Calculated properties

MgO in Pm-3m / r2SCAN+rVV10 / formation energy: -2.22 eV/atom; vs experimental value: MgO (periclase, Fm-3m): formation enthalpy -601.7 kJ/mol (298 K, coarse crystals)